the first transition state in the aqueous oxidation of the Ge-Si bond of GeH(OH)2-SiH3 (a cluster model of SiGe) by H2SO5, 3 further explicit waters, etchant at 1 mol/L, its parts already together, multistep oxidation; at this point: Si-O forms and 2 H transfers; ωB97M-V/SMD//B3LYP-D4; Ge-Si Wiberg bond order (bond to the leaving group): 0.86; IAO-derived charge of the germanium center: 0.94 e; leaving-silicon IAO charge: 0.59 e
intermediate in the aqueous oxidation of the Ge-Si bond of GeH2-Si on an edge of a ten-atom cage cut from silicon and capped with H, as on a (100) face, with Si elsewhere (a cluster model of SiGe) by peracetic acid, 3 further explicit waters, etchant at 1 mol/L, multistep oxidation; at this point: with the bond whole; ωB97M-V/SMD//B3LYP-D4; Ge-Si Wiberg bond order (bond to the leaving group): 0.94; IAO-derived charge of the germanium center: 0.07 e; leaving-silicon IAO charge: 0.29 e